First-principles data

formula & symmetry & method & result \\
\hline
Ir$_2$Y$_5$O$_{12}$ & C2/m, no. 12 & DFT (r2SCAN) & mean phonon frequency (Y) 182 cm-1; mean phonon frequency (Ir) 191 cm-1; mean phonon frequency (O) 422 cm-1 \\
SnGe$_3$O$_8$ & Immm, no. 71 & DFT (r2SCAN) & mean phonon frequency (Sn) 231 cm-1; mean phonon frequency (Ge) 274 cm-1; mean phonon frequency (O) 514 cm-1 \\
BaSiAs2 & I-42d & r²SCAN+rVV10 & mean phonon frequency (Ba) 81 cm-1; mean phonon frequency (Si) 319 cm-1; mean phonon frequency (As) 150 cm-1 \\
CaNaAsO$_4$ & Pnma, no. 62 & DFT (r2SCAN) & mean phonon frequency (Na) 196 cm-1; mean phonon frequency (Ca) 227 cm-1; mean phonon frequency (As) 327 cm-1; mean phonon frequency (O) 445 cm-1 \\
palladium ditelluride & P$\bar{3}$m1, no. 164 & r²SCAN+rVV10 & mean phonon frequency (Pd) 145 cm-1; mean phonon frequency (Te) 104 cm-1 \\
gamma-PdCl2 & P21/c & r²SCAN+rVV10 & mean phonon frequency (Pd) 155 cm-1; mean phonon frequency (Cl) 217 cm-1 \\
PdRb$_2$CsF$_5$ & P4/mbm, no. 127 & DFT (r2SCAN) & mean phonon frequency (Cs) 53 cm-1; mean phonon frequency (Rb) 91 cm-1; mean phonon frequency (Pd) 188 cm-1; mean phonon frequency (F) 242 cm-1 \\
BiAgSe$_3$ & Cmcm, no. 63 & r²SCAN+rVV10 & mean phonon frequency 98 cm-1; Debye temperature of the mean phonon frequency 188 K; widest phonon gap 39 cm-1; zero point energy 18.2 meV/atom; isochoric specific heat at 298 K 0.220 J/(g K) \\
In$_4$CdI$_6$ & P4/mnc, no. 128 & r²SCAN+rVV10 & mean phonon frequency (Cd) 81 cm-1; mean phonon frequency (In) 45 cm-1; mean phonon frequency (I) 67 cm-1 \\
francisite-type BiCu$_3$O$_8$Se$_2$I & - & r²SCAN+rVV10 & mean phonon frequency (Bi) 97 cm-1; mean phonon frequency (Cu) 198 cm-1; mean phonon frequency (Se) 256 cm-1; mean phonon frequency (I) 72 cm-1; mean phonon frequency (O) 430 cm-1 \\
cadmium oxide & P6$_3$/mmc, no. 194 & DFT (r2SCAN) & mean phonon frequency (Cd) 128 cm-1; mean phonon frequency (O) 360 cm-1 \\
strontium manganate(VI) & P2$_1$/c, no. 14 & r²SCAN+U & mean phonon frequency 361 cm-1; Debye temperature of the mean phonon frequency 692 K; widest phonon gap 386 cm-1; zero point energy 67.1 meV/atom; isochoric specific heat at 298 K 0.550 J/(g K) \\